First-principles data

formula  symmetry  system  functional  remark  electronic DOS in a window of about ±0.2 eV centered on the Fermi energy [states/eV per atom]
Au2AgSn  Cmcm  (001) surface, 7.4 Å film  DFT-r2SCAN  doubtful  0.391